Calculations on BaAg2Sn2 in #139 (r2SCAN structure) with r2SCAN + Boltzmann transport with a constant mean free path (remark: not checked against measurements) yield an orbital magnetoresistance with the field perpendicular to the current (three-axis average, field × mean free path = 100 T nm) of 0.85 %, an orbital magnetoresistance with the field perpendicular to the current (three-axis average, field × mean free path = 1000 T nm) of 27 %, an orbital contribution to the longitudinal magnetoresistance at Bλ = 100 T nm, averaged over x, y and z of 0.27 % and an orbital contribution to the longitudinal magnetoresistance at Bλ = 1000 T nm, averaged over x, y and z of 9.1 %.
With HSE06 + Boltzmann transport with a constant mean free path, we obtain for 1T-IrTe2 (r2SCAN structure) (remark: not checked against measurements; without dispersion, so weakly bound layers or chains may lie too far apart) an orbital magnetoresistance with the field perpendicular to the current (three-axis average, field × mean free path = 100 T nm) of 0.72 %, an orbital magnetoresistance with the field perpendicular to the current (three-axis average, field × mean free path = 1000 T nm) of 24 %, an orbital contribution to the longitudinal magnetoresistance at Bλ = 100 T nm, averaged over x, y and z of 0.58 % and an orbital contribution to the longitudinal magnetoresistance at Bλ = 1000 T nm, averaged over x, y and z of 26 %.
Calculations on Y2Ni2In in P4/mbm (r2SCAN structure) with HSE06 + Boltzmann transport with a constant mean free path (remark: not checked against measurements) yield an orbital magnetoresistance with the field perpendicular to the current (three-axis average, field × mean free path = 100 T nm) of 3.6 %, an orbital magnetoresistance with the field perpendicular to the current (three-axis average, field × mean free path = 1000 T nm) of 74 %, an orbital contribution to the longitudinal magnetoresistance at Bλ = 100 T nm, averaged over x, y and z of 1.3 % and an orbital contribution to the longitudinal magnetoresistance at Bλ = 1000 T nm, averaged over x, y and z of 13 %.
With PBEsol + Boltzmann transport with a constant mean free path, we obtain for La7Os4C9 in C2/m (r2SCAN structure, axes b < c < a) (remark: not checked against measurements) an orbital magnetoresistance with the field perpendicular to the current (three-axis average, field × mean free path = 100 T nm) of 2.5 %, an orbital magnetoresistance with the field perpendicular to the current (three-axis average, field × mean free path = 1000 T nm) of 64 %, an orbital contribution to the longitudinal magnetoresistance at Bλ = 100 T nm, averaged over x, y and z of 1.2 % and an orbital contribution to the longitudinal magnetoresistance at Bλ = 1000 T nm, averaged over x, y and z of 34 %.
With r2SCAN + spin-orbit coupling + Boltzmann transport with a constant mean free path, we obtain for B19 AuCd in #51 (r2SCAN structure, axes b < a < c) (remark: not checked against measurements) an orbital magnetoresistance with the field perpendicular to the current (three-axis average, field × mean free path = 100 T nm) of 1.5 %, an orbital magnetoresistance with the field perpendicular to the current (three-axis average, field × mean free path = 1000 T nm) of 33 %, an orbital contribution to the longitudinal magnetoresistance at Bλ = 100 T nm, averaged over x, y and z of 0.43 % and an orbital contribution to the longitudinal magnetoresistance at Bλ = 1000 T nm, averaged over x, y and z of 8.5 %.
Calculations on LuRh3C in #221 (r2SCAN structure) with HSE06 + Boltzmann transport with a constant mean free path (remark: not checked against measurements) yield an orbital magnetoresistance with the field perpendicular to the current (three-axis average, field × mean free path = 100 T nm) of 1.1 %, an orbital magnetoresistance with the field perpendicular to the current (three-axis average, field × mean free path = 1000 T nm) of 69 %, an orbital contribution to the longitudinal magnetoresistance at Bλ = 100 T nm, averaged over x, y and z of 0.098 % and an orbital contribution to the longitudinal magnetoresistance at Bλ = 1000 T nm, averaged over x, y and z of 1.0 %.
With LAK + Boltzmann transport with a constant mean free path, we obtain for BaGaGe in P63/mmc (r2SCAN structure) (remark: not checked against measurements) an orbital magnetoresistance with the field perpendicular to the current (three-axis average, field × mean free path = 100 T nm) of 0.78 %, an orbital magnetoresistance with the field perpendicular to the current (three-axis average, field × mean free path = 1000 T nm) of 32 %, an orbital contribution to the longitudinal magnetoresistance at Bλ = 100 T nm, averaged over x, y and z of 0.15 % and an orbital contribution to the longitudinal magnetoresistance at Bλ = 1000 T nm, averaged over x, y and z of 6.4 %.
With r2SCAN + Boltzmann transport with a constant mean free path, we obtain for gamma-ZrH (r2SCAN structure) (remark: not checked against measurements) an orbital magnetoresistance with the field perpendicular to the current (three-axis average, field × mean free path = 100 T nm) of 1.1 %, an orbital magnetoresistance with the field perpendicular to the current (three-axis average, field × mean free path = 1000 T nm) of 38 %, an orbital contribution to the longitudinal magnetoresistance at Bλ = 100 T nm, averaged over x, y and z of 0.20 % and an orbital contribution to the longitudinal magnetoresistance at Bλ = 1000 T nm, averaged over x, y and z of 5.6 %.
Calculations on SrCd2Ge2 in #139 (r2SCAN structure) with r2SCAN + spin-orbit coupling + Boltzmann transport with a constant mean free path (remark: not checked against measurements) yield an orbital magnetoresistance with the field perpendicular to the current (three-axis average, field × mean free path = 100 T nm) of 2.6 %, an orbital magnetoresistance with the field perpendicular to the current (three-axis average, field × mean free path = 1000 T nm) of 68 %, an orbital contribution to the longitudinal magnetoresistance at Bλ = 100 T nm, averaged over x, y and z of 1.2 % and an orbital contribution to the longitudinal magnetoresistance at Bλ = 1000 T nm, averaged over x, y and z of 16 %.
Calculations on NaCu4S4 in P-3m1 (r2SCAN structure) with HSE06 + Boltzmann transport with a constant mean free path (remark: not checked against measurements) yield an orbital magnetoresistance with the field perpendicular to the current (three-axis average, field × mean free path = 100 T nm) of 0.99 %, an orbital magnetoresistance with the field perpendicular to the current (three-axis average, field × mean free path = 1000 T nm) of 44 %, an orbital contribution to the longitudinal magnetoresistance at Bλ = 100 T nm, averaged over x, y and z of 1.5 % and an orbital contribution to the longitudinal magnetoresistance at Bλ = 1000 T nm, averaged over x, y and z of 32 %.
Calculations on Li2Pd3B in P4332 (r2SCAN structure) with HSE06 + Boltzmann transport with a constant mean free path (remark: not checked against measurements) yield an orbital magnetoresistance with the field perpendicular to the current (three-axis average, field × mean free path = 100 T nm) of 3.1 %, an orbital magnetoresistance with the field perpendicular to the current (three-axis average, field × mean free path = 1000 T nm) of 100 %, an orbital contribution to the longitudinal magnetoresistance at Bλ = 100 T nm, averaged over x, y and z of 1.2 % and an orbital contribution to the longitudinal magnetoresistance at Bλ = 1000 T nm, averaged over x, y and z of 16 %.
With r2SCAN + Boltzmann transport with a constant mean free path, we obtain for CaZnPb in #194 (r2SCAN structure) (remark: not checked against measurements) an orbital magnetoresistance with the field perpendicular to the current (three-axis average, field × mean free path = 100 T nm) of 3.1 %, an orbital magnetoresistance with the field perpendicular to the current (three-axis average, field × mean free path = 1000 T nm) of 130 %, an orbital contribution to the longitudinal magnetoresistance at Bλ = 100 T nm, averaged over x, y and z of 0.57 % and an orbital contribution to the longitudinal magnetoresistance at Bλ = 1000 T nm, averaged over x, y and z of 9.2 %.
With r2SCAN + spin-orbit coupling + Boltzmann transport with a constant mean free path, we obtain for Zr2NiP in P21/m (r2SCAN structure, axes b < a < c) (remark: not checked against measurements) an orbital magnetoresistance with the field perpendicular to the current (three-axis average, field × mean free path = 100 T nm) of 1.6 %, an orbital magnetoresistance with the field perpendicular to the current (three-axis average, field × mean free path = 1000 T nm) of 39 %, an orbital contribution to the longitudinal magnetoresistance at Bλ = 100 T nm, averaged over x, y and z of 0.59 % and an orbital contribution to the longitudinal magnetoresistance at Bλ = 1000 T nm, averaged over x, y and z of 14 %.
Calculations on Lu3Ir3Ga8 in #71 (r2SCAN structure, axes a < b < c) with r2SCAN + spin-orbit coupling + Boltzmann transport with a constant mean free path (remark: not checked against measurements) yield an orbital magnetoresistance with the field perpendicular to the current (three-axis average, field × mean free path = 100 T nm) of 2.8 %, an orbital magnetoresistance with the field perpendicular to the current (three-axis average, field × mean free path = 1000 T nm) of 84 %, an orbital contribution to the longitudinal magnetoresistance at Bλ = 100 T nm, averaged over x, y and z of 1.2 % and an orbital contribution to the longitudinal magnetoresistance at Bλ = 1000 T nm, averaged over x, y and z of 25 %.
With r2SCAN + spin-orbit coupling + Boltzmann transport with a constant mean free path, we obtain for LaRhIn in #189 (r2SCAN structure) (remark: not checked against measurements) an orbital magnetoresistance with the field perpendicular to the current (three-axis average, field × mean free path = 100 T nm) of 2.9 %, an orbital magnetoresistance with the field perpendicular to the current (three-axis average, field × mean free path = 1000 T nm) of 65 %, an orbital contribution to the longitudinal magnetoresistance at Bλ = 100 T nm, averaged over x, y and z of 1.7 % and an orbital contribution to the longitudinal magnetoresistance at Bλ = 1000 T nm, averaged over x, y and z of 31 %.
Calculations on CsC8 in #191 (r2SCAN structure) with HSE06 + Boltzmann transport with a constant mean free path (remark: not checked against measurements) yield an orbital magnetoresistance with the field perpendicular to the current (three-axis average, field × mean free path = 100 T nm) of 0.56 %, an orbital magnetoresistance with the field perpendicular to the current (three-axis average, field × mean free path = 1000 T nm) of 26 %, an orbital contribution to the longitudinal magnetoresistance at Bλ = 100 T nm, averaged over x, y and z of 0.49 % and an orbital contribution to the longitudinal magnetoresistance at Bλ = 1000 T nm, averaged over x, y and z of 15 %.
Calculations on PdCu4 in #84 (r2SCAN structure) with r2SCAN + spin-orbit coupling + Boltzmann transport with a constant mean free path (remark: not checked against measurements) yield an orbital magnetoresistance with the field perpendicular to the current (three-axis average, field × mean free path = 100 T nm) of 7.1 %, an orbital magnetoresistance with the field perpendicular to the current (three-axis average, field × mean free path = 1000 T nm) of 110 %, an orbital contribution to the longitudinal magnetoresistance at Bλ = 100 T nm, averaged over x, y and z of 3.9 % and an orbital contribution to the longitudinal magnetoresistance at Bλ = 1000 T nm, averaged over x, y and z of 48 %.
With HSE06 + Boltzmann transport with a constant mean free path, we obtain for RbAu3Ga2 in #62 (r2SCAN structure, axes b < c < a) (remark: not checked against measurements) an orbital magnetoresistance with the field perpendicular to the current (three-axis average, field × mean free path = 100 T nm) of 3.0 %, an orbital magnetoresistance with the field perpendicular to the current (three-axis average, field × mean free path = 1000 T nm) of 66 %, an orbital contribution to the longitudinal magnetoresistance at Bλ = 100 T nm, averaged over x, y and z of 1.8 % and an orbital contribution to the longitudinal magnetoresistance at Bλ = 1000 T nm, averaged over x, y and z of 26 %.
With r2SCAN + Boltzmann transport with a constant mean free path, we obtain for YNi12B6 in #166 (r2SCAN structure) (remark: not checked against measurements) an orbital magnetoresistance with the field perpendicular to the current (three-axis average, field × mean free path = 100 T nm) of 2.4 %, an orbital magnetoresistance with the field perpendicular to the current (three-axis average, field × mean free path = 1000 T nm) of 52 %, an orbital contribution to the longitudinal magnetoresistance at Bλ = 100 T nm, averaged over x, y and z of 1.1 % and an orbital contribution to the longitudinal magnetoresistance at Bλ = 1000 T nm, averaged over x, y and z of 22 %.
Calculations on KIn4 in #139 (r2SCAN structure) with LAK + Boltzmann transport with a constant mean free path (remark: not checked against measurements) yield an orbital magnetoresistance with the field perpendicular to the current (three-axis average, field × mean free path = 100 T nm) of 3.1 %, an orbital magnetoresistance with the field perpendicular to the current (three-axis average, field × mean free path = 1000 T nm) of 73 %, an orbital contribution to the longitudinal magnetoresistance at Bλ = 100 T nm, averaged over x, y and z of 1.3 % and an orbital contribution to the longitudinal magnetoresistance at Bλ = 1000 T nm, averaged over x, y and z of 18 %.
With PBEsol + Boltzmann transport with a constant mean free path, we obtain for Rh3Te4 in #12 (r2SCAN structure, axes b < c < a) (remark: not checked against measurements) an orbital magnetoresistance with the field perpendicular to the current (three-axis average, field × mean free path = 100 T nm) of 2.3 %, an orbital magnetoresistance with the field perpendicular to the current (three-axis average, field × mean free path = 1000 T nm) of 57 %, an orbital contribution to the longitudinal magnetoresistance at Bλ = 100 T nm, averaged over x, y and z of 1.4 % and an orbital contribution to the longitudinal magnetoresistance at Bλ = 1000 T nm, averaged over x, y and z of 28 %.
Calculations on BaCd in #221 (r2SCAN structure) with LAK + Boltzmann transport with a constant mean free path (remark: not checked against measurements) yield an orbital magnetoresistance with the field perpendicular to the current (three-axis average, field × mean free path = 100 T nm) of 0.40 %, an orbital magnetoresistance with the field perpendicular to the current (three-axis average, field × mean free path = 1000 T nm) of 23 %, an orbital contribution to the longitudinal magnetoresistance at Bλ = 100 T nm, averaged over x, y and z of 0.039 % and an orbital contribution to the longitudinal magnetoresistance at Bλ = 1000 T nm, averaged over x, y and z of 1.3 %.
Calculations on L12 LuPt3 in Pm-3m (r2SCAN structure) with r2SCAN + spin-orbit coupling + Boltzmann transport with a constant mean free path (remark: not checked against measurements) yield an orbital magnetoresistance with the field perpendicular to the current (three-axis average, field × mean free path = 100 T nm) of 0.63 %, an orbital magnetoresistance with the field perpendicular to the current (three-axis average, field × mean free path = 1000 T nm) of 23 %, an orbital contribution to the longitudinal magnetoresistance at Bλ = 100 T nm, averaged over x, y and z of 0.41 % and an orbital contribution to the longitudinal magnetoresistance at Bλ = 1000 T nm, averaged over x, y and z of 20 %.
Calculations on Rh3InPbS2 in #166 (r2SCAN structure) with PBEsol + Boltzmann transport with a constant mean free path (remark: not checked against measurements) yield an orbital magnetoresistance with the field perpendicular to the current (three-axis average, field × mean free path = 100 T nm) of 1.5 %, an orbital magnetoresistance with the field perpendicular to the current (three-axis average, field × mean free path = 1000 T nm) of 67 %, an orbital contribution to the longitudinal magnetoresistance at Bλ = 100 T nm, averaged over x, y and z of 0.38 % and an orbital contribution to the longitudinal magnetoresistance at Bλ = 1000 T nm, averaged over x, y and z of 7.6 %.